DFT results

Crystal & Space group & Theory & Rms displacement along one axis at 298 K (Ru) [Å] & Rms displacement along one axis at 298 K (Sb) [Å] \\
\hline
RuSb & Pnma & r2SCAN & 0.079 & 0.074 \\